First-principles data

wurtzite GaN in P63mc, In on Ga's site next to interstitial F, charge 0, spin 1/2, about C1 symmetry by r2SCAN on HSE06 geometries (remark: this charge is never the stable one) → sum of F atomic spin populations 0.07 electrons, sum of Ga atomic spin populations -0.01 electrons, sum of In atomic spin populations 0.00 electrons, sum of N atomic spin populations 0.94 electrons
HfO2 in Pca21, F on O's site next to F on O's site, charge +1, spin 1/2, on the O site with 3 Hf at a mean 2.10 Å and the O site with 3 Hf at a mean 2.10 Å, about C1 symmetry by PBEsol on HSE06 geometries (remark: this charge is never the stable one; the electron may be partly the host's own) → sum of F atomic spin populations 0.07 electrons, sum of Hf atomic spin populations 0.62 electrons, sum of O atomic spin populations 0.31 electrons